Q: What does transition-state theory on HSE06-D3(BJ)//r2SCAN+rVV10 with a ωB97M-V cluster correction give for the etch step (*O)3SiF + HF(g) → (*O)2SiF2 + *OH (HF breaking the Si-O back bond, with a neighbouring group of the surface as the proton's relay) on amorphous SiO2 with 1.4 × 10¹⁴ free OH groups/cm² (at the silicon atom that originally has one 1.58 Å Si-F bond and 1.62, 1.64 and 1.66 Å Si-O bonds, losing the 1.62 Å bond, 1.45 nm² per cell) (remark: r2SCAN+rVV10 missed its lab check on barriers; one patch of a glass that a learned potential made; one site of one small amorphous model; the surface is metastable, as it has a lower form)?
A: The log10 of the rate of crossing the barrier in s⁻¹ (from the gas at 1 Torr, per free site, 25 °C) is -18.8, the log10 of the rate of crossing the barrier in s⁻¹ (from the gas at 1 Torr, per free site, 250 °C) is -9.7, the log10 of the rate of crossing the barrier in s⁻¹ (from the gas at 1 Torr, per free site, 600 °C) is -4.7, the log10 of the rate constant of crossing the barrier in s⁻¹ (from the adsorbed state, 25 °C) is -14.8, the log10 of the rate constant of crossing the barrier in s⁻¹ (from the adsorbed state, 250 °C) is -3.3 and the log10 of the rate constant of crossing the barrier in s⁻¹ (from the adsorbed state, 600 °C) is 2.8.

Task: estimate the r2SCAN result for an O atom (bonded to 2 Ga and 2 Zn at 1.84 to 2.18 Å) in a-GaZnO (Ga:Zn = 1:1) (defect-free, melt-quenched sample 2) (remark: such values missed their lab check; a learned potential made the glass).
Answer: quadrupole coupling C_Q of ¹⁷O 3.40 MHz and field-gradient asymmetry η 0.65

Q: What does r2SCAN+rVV10 give for a vacuum-separated HfO2 (110) slab containing 6 cation planes and constructed from the tetragonal structure (space group P42/nmc) (HCl adsorbed on both surfaces at 2 per 26 Å² each, indexed to lattice parameters 3.6, 3.6 and 5.2 Å) (remark: not checked against measurements; it may have no barrier to the lower form; only metastable)?
A: The spacing between cation layers 1 and 2 (counted from the surface, mean of both faces) is 2.496 Å, the spacing between cation layers 2 and 3 (counted from the surface, mean of both faces) is 2.545 Å and the spacing between cation layers 3 and 4 (counted from the surface, mean of both faces) is 2.527 Å.

Q: What does PBEsol give for Cu solute at the bcc Mo Σ3 (110) twist boundary (number of solute atoms per unit GB area = 1.19 nm⁻²) (remark: the same calculation in r2SCAN missed its lab check)?
A: The segregation energy from its most stable site in bulk Mo (negative if bound) (most stable site) is -0.25 eV.

Task: estimate the r2SCAN+rVV10 result for the band of the scissor of CH2 bonded to C and N (mixed with the antisymmetric deformation of CH3 bonded to C; antisymmetric deformation of CH3 bonded to N; 2 modes per cell) at the reacting site after the step Si-H* + Hf(NEtMe)4 → Si-Hf(NEtMe)3* + HNEtMe on hydrogen-terminated silicon (100)-(2×1) with one hydrogen atom at each end of every dimer (A_cell = 1.2 nm²) (remark: the product may have lower forms).
Answer: harmonic wavenumber (intensity-weighted mean) 1482 cm-1 and harmonic wavenumber with D in place of H 1089 cm-1

Q: What does PBEsol on r2SCAN geometries give for Si migration by the vacancy mechanism in TiC (Fm-3m) (on C's site, paired with a vacancy of C) (remark: not checked against measurements)?
A: The solute-vacancy binding energy (positive if they attract) is 0.09 eV.

Task: estimate the r2SCAN-D4/SMD//B3LYP-D4 with no outer waters result for the complexation reaction [MoO2(OH)2(H2O)] + C3H4O4 ⇌ [MoO2(C3H3O4)(OH)(H2O)] + H2O in aqueous medium (ligand, in any protonation state: malonate) (remark: not checked against measurements, and ωB97M-V/SMD's mean absolute error on binding constants is 8.1 log units).
Answer: log10 of the equilibrium constant at 25 °C 0.2

Q: What does r2SCAN give for Pd on Si's site in zinc-blende SiGe (F-43m) (an ordered alloy, net spin 1 μB at charge -1 and 0 μB at charge -2) (remark: the spin is unsure; one charge would lose its carrier to a band; this method missed its lab check)?
A: The transition level above valence band (-1/-2) is 0.87 eV and the transition level below conduction band (-1/-2) is -0.10 eV.

Q: What does LDA give for Y-doped rocksalt Zn0.67Mg0.33O with Y on 4.17% of cation sites and charge-compensating cation vacancies on 2.08% (cell and ions relaxed to zero stress, single Zn29Mg16Y2O48 SQS cell) (remark: not checked against measurements)?
A: The lattice constant a is 4.225 Å.

Task: estimate the RPBE//rev-vdW-DF2 result for the reaction (Cp)* → CHCHCHCHCH* on Ni/Si-terminated NiSi(010) (axes b < a < c) (remark: not checked against measurements; the surface itself rearranges).
Answer: reaction energy (each species adsorbed separately) 0.48 eV

Q: What does HSE06 on r2SCAN+rVV10 geometries give for Cr-doped polar orthorhombic ZrO2 (Pca2₁) with Cr on 12.5% of cation sites and charge-compensating vacancies on 3.12% of O sites (zero stress, single Zr28Cr4O62 SQS, homogeneous polarization switching via Pbcm, O ions crossing the cation planes) (remark: includes an atom's hop to another site)?
A: The computed band gap (at the transition state) is 3.70 eV.

Task: estimate the r2SCAN-D4//PBE0-D3(BJ) result for the gas-phase reaction NHCHCHNH → NHCHCN + H2 (remark: not checked against measurements).
Answer: reaction enthalpy at 298 K 78.8 kJ/mol